First-principles data

strontium tin vanadium oxide Sr$_{2}$SnVO$_{6}$ (space group P2$_{1}$/c), (111) surface plane, top layer O (out of 4 O), then 3 O (out of 4 O) and O, from the bulk band edges
functional: r2SCAN+U
conduction band minimum below the vacuum level: 4.11 eV

rubidium yttrium sulfide RbYS$_{2}$ (space group R$\bar{3}$m), (10$\bar{1}$4) surface plane, top layer S, then RbY, from the bulk band edges
functional: r2SCAN+rVV10
conduction band minimum below the vacuum level: 2.28 eV